Simulation summary

(110) intermetallic BaPdZn2 surface [Cmcm, No. 63], thickness t = 11.8 Å / r2SCAN / density of states within about 0.2 eV of the Fermi level 0.467 states/eV per atom
(0001) intermetallic TaRu3 surface [P63/mmc, No. 194], thickness t = 8.7 Å / r2SCAN+D3(BJ)-ATM (remark: doubtful) / density of states within about 0.2 eV of the Fermi level 0.905 states/eV per atom
(110) intermetallic TiTaFeCo surface [F-43m, No. 216], thickness t = 4.2 Å / PBEsol / density of states within about 0.2 eV of the Fermi level 1.000 states/eV per atom / largest spin moment on one atom 0.000 μB
manganese nitride Mn3N, slab model of the (11-20) surface, approximately 8 Å thick, with Re on the outermost Mn sites / r2SCAN / density of states within about 0.2 eV of the Fermi level 0.870 states/eV per atom
zirconium platinum silicide Zr2PtSi2 [Immm, No. 71], (100) face, thickness t = 3.8 Å / PBEsol (remark: doubtful) / density of states within about 0.2 eV of the Fermi level 0.980 states/eV per atom
(101) intermetallic Hf4NbZn5 surface [P4/mmm, No. 123], thickness t = 13.0 Å / HSE06 / density of states within about 0.2 eV of the Fermi level 0.525 states/eV per atom
sodium dysprosium selenide NaDySe2 [R-3m, No. 166] / SCAN+rVV10 / density of states within about 0.2 eV of the Fermi level 0.764 states/eV per atom / mean Fermi velocity 0.821 10⁵ m/s / spin polarisation near the Fermi level -88.22 % / largest spin moment on one atom 4.834 μB
intermetallic Rh3Cu [R-3m, No. 166] / vdW-DF-C09 / density of states within about 0.2 eV of the Fermi level 1.156 states/eV per atom / mean Fermi velocity 4.286 10⁵ m/s
lanthanum yttrium bismuth telluride LaYBiTe [R3m, No. 160] / PBEsol / density of states within about 0.2 eV of the Fermi level 0.447 states/eV per atom / mean Fermi velocity 5.884 10⁵ m/s
(0001) intermetallic Ca2Pd6Sn surface [P-3m1, No. 164], thickness t = 11.9 Å / r2SCAN / density of states within about 0.2 eV of the Fermi level 0.253 states/eV per atom
(110) intermetallic Zr3Fe2Cu surface [P4/mmm, No. 123], thickness t = 8.8 Å / SCAN+rVV10 / density of states within about 0.2 eV of the Fermi level 0.765 states/eV per atom
intermetallic WCr, slab model of the (001) surface, slab thickness ca. 13 Å, Miller indices {110} in the underlying cubic lattice, Mn substitution at the outermost Cr positions / r2SCAN (remark: doubtful) / density of states within about 0.2 eV of the Fermi level 0.550 states/eV per atom / spin polarisation near the Fermi level -8.38 % / largest spin moment on one atom 2.352 μB
CrB-type tantalum monoboride / r2SCAN-L / density of states within about 0.2 eV of the Fermi level 0.220 states/eV per atom
(0001) intermetallic Pt2NiCu9 surface [P-3m1, No. 164], thickness t = 18.8 Å / r2SCAN / density of states within about 0.2 eV of the Fermi level 0.432 states/eV per atom
(100) intermetallic Ti2MoGa2 surface [P4/mbm, No. 127], thickness t = 13.5 Å / vdW-DF-cx / density of states within about 0.2 eV of the Fermi level 0.910 states/eV per atom
titanium tungsten molybdenum carbide Ti2WMoC4 [R3m, No. 160], (11-20) face, thickness t = 7.6 Å / HSE06 / density of states within about 0.2 eV of the Fermi level 0.276 states/eV per atom
(0001) intermetallic Ag2Al3 surface [R-3m, No. 166], thickness t = 10.8 Å / LDA / density of states within about 0.2 eV of the Fermi level 0.413 states/eV per atom
Ni8Ga2Sb [C2/m], (001) surface, 5.5 Å film / HSE06 / density of states within about 0.2 eV of the Fermi level 0.650 states/eV per atom
intermetallic MgScGa [P-62m, No. 189] / r2SCAN / density of states within about 0.2 eV of the Fermi level 0.217 states/eV per atom
HfCu2In [Fm-3m], (110) surface, 8.9 Å film / r2SCAN / density of states within about 0.2 eV of the Fermi level 0.424 states/eV per atom
(10-10) intermetallic Pt8Ag surface [P-31m, No. 162], thickness t = 8.3 Å / PBEsol / density of states within about 0.2 eV of the Fermi level 1.723 states/eV per atom
Ti4Nb3 [I4/mmm], (110) surface, 9.2 Å film / HISS / density of states within about 0.2 eV of the Fermi level 1.143 states/eV per atom
(010) intermetallic MnIr5 surface [Cmmm, No. 65], thickness t = 5.7 Å / HSE06 / density of states within about 0.2 eV of the Fermi level 0.659 states/eV per atom / spin polarisation near the Fermi level 22.17 % / largest spin moment on one atom 3.760 μB
(100) intermetallic BaMgAg2In surface [I-4m2, No. 119], thickness t = 9.0 Å / HISS / density of states within about 0.2 eV of the Fermi level 0.430 states/eV per atom